Simulation summary

Compound & Space group & System & Method & Remark & Result \\
\hline
Y4CSn2 & I4/mmm, tetragonal & neutral yttrium vacancy (VY) (10-fold site), 35-atom supercell, elemental reference states & HSE06 & doubtful: it includes the strain energy of another functional's geometry & formation energy 4.11 eV \\
Ti3MoPt & Cmcm, orthorhombic & - & SevenNet-0 (machine-learned potential) & - & volume 15.8 Å³/atom \\
Ba2F2BrI & P4mm & Te substituting for Br, 1 in 4 & r²SCAN & - & net spin moment of the cell 1 μB \\
MgSc3In2(110) surface & P4/mmm, tetragonal & 10.0-Å-thick slab & r2SCAN+rVV10 & - & work function 4.18 eV \\